Simulation summary

Crystal; Symmetry; Method; Remark; Result
In2Se3-tet on GaTe; -; r2SCAN+rVV10; -; "interlayer adhesion energy 11.8 meV/Å^2; interface spacing 3.70 Å; interfacial dipole step ΔV 0.0692 eV"
cubic rubidium fluoride (100) with a hexagonal beryllium oxide (10-10) overlayer; -; r2SCAN+rVV10; -; "work of interfacial separation 0.553 J/m^2; minimum distance across the interface d_min 1.57 Å; interface dipole barrier 2.38 eV"
GaPSZn; R3m; r2SCAN+rVV10; -; E_form -0.52 eV per atom
monolayer MoSSe (Se side down) on VTe2; -; r2SCAN+rVV10; -; "work per unit area to rigidly separate the interface 0.290 J/m^2; interfacial separation d_int 3.66 Å; WF of the contact 4.83 eV; change in E_vac after adding the 2D layer 0.748 eV"
cubic barium stannate (100) with an orthorhombic Sr3Sn2O7 (100) overlayer; -; r2SCAN+rVV10; -; "work of interfacial separation 2.96 J/m^2; minimum distance across the interface d_min 2.03 Å; interface dipole barrier -1.37 eV"
2D heterostructure molybdenum diselenide/MgAl2Se4; -; r2SCAN+rVV10 with HSE06 band edges; -; conduction band offset of MoSe2 with respect to MgAl2Se4 -0.519 eV
tetragonal platinum(II) sulfide (101) with an orthorhombic InGaN2 (110) [wurtzite (10-10)] overlayer; -; r2SCAN+rVV10; -; "work of interfacial separation 1.57 J/m^2; minimum distance across the interface d_min 1.71 Å; interface dipole barrier -0.826 eV"
cubic PrPt2 (111) with a cubic ScNi2 (111) overlayer; -; r2SCAN+rVV10; -; "work of interfacial separation 3.61 J/m^2; minimum distance across the interface d_min 2.67 Å; Φ(ScNi2) − Φ(PrPt2) -0.265 eV"
film of hexagonal lithium arsenide (0001) on hexagonal cadmium sulfide (11-20); -; r2SCAN+rVV10 with HSE06 band edges; -; "valence band offset of Li3As with respect to CdS 1.98 eV; conduction band offset of Li3As with respect to CdS 0.869 eV"
2D heterostructure Mo0.75W0.25S2/PtSTe; -; r2SCAN+rVV10 with HSE06 band edges; this method failed a lab check: barrier for holes; valence band offset of PtSTe with respect to Mo0.75W0.25S2 1.09 eV
film of tetragonal AgLaOS (001) on hexagonal lanthanum fluoride selenide (10-10); -; r2SCAN+rVV10 with HSE06 band edges; -; "valence band offset of AgLaOS with respect to LaSeF 0.908 eV; conduction band offset of AgLaOS with respect to LaSeF 0.854 eV"
film of cubic rubidium telluride (110) on cubic barium stannate (110); -; r2SCAN+rVV10 with HSE06 band edges; -; "valence band offset of Rb2Te with respect to BaSnO3 2.07 eV; conduction band offset of Rb2Te with respect to BaSnO3 2.01 eV"
rhombohedral KPrTe2 (0001) with a tetragonal tin (110) overlayer; -; r2SCAN+rVV10; -; "minimum distance across the interface d_min 3.65 Å; interface dipole barrier 2.06 eV"
cubic silver iodide (100) with a rhombohedral copper gallium oxide (01-12) overlayer, lattice match 2; -; r2SCAN+rVV10; -; "work of interfacial separation 0.361 J/m^2; minimum distance across the interface d_min 2.57 Å; interface dipole barrier -0.519 eV"
film of cubic TiPtSn (110) on cubic niobium iron antimonide (110); -; r2SCAN+rVV10 with HSE06 band edges; -; "valence band offset of TiPtSn with respect to NbFeSb 0.445 eV; conduction band offset of TiPtSn with respect to NbFeSb 0.395 eV"
Pm-3m SrTl(110) on P21/c HfO2(10-1); -; r2SCAN+rVV10 with HSE06 band edges; this method failed a lab check: a barrier's change between two metals on one substrate; "φ_Bn 1.38 eV; φ_Bp 4.28 eV"